Computed values

Formula & Space group & System & Method & Difference in total cell magnetic moment (with minus without one interstitial S atom) [Bohr magnetons] \\
\hline
ZrTa₂C & No. 65 & S interstitial & r2SCAN meta-GGA & 0.00 \\